Task: estimate the RPBE//r2SCAN+rVV10 result for the etch step (*O)2SiCl2 + HCl(g) + H2O(g) → (*O)SiCl3 + *OH + H2O(g) (HCl breaking the Si-O back bond, with H2O as the proton's relay; once the site has reacted with 1 HCl) on amorphous SiO2 with 4.1 OH per nm² (at the Si that starts bonded to O at 1.60, O at 1.61, Cl at 2.02 and Cl at 2.04 Å, whose 1.61 Å bond breaks, 1.45 nm² cell) (remark: r2SCAN+rVV10 missed its lab check on barriers; a proton is already shared or passed in the adsorbed state; one patch of a glass that a learned potential made; one site of one small amorphous model; the surface is metastable, as it has a lower form).
Answer: activation barrier (from the adsorbed state) 1.20 eV and overall barrier (largest rise from any state to a later one, desorption included) 1.20 eV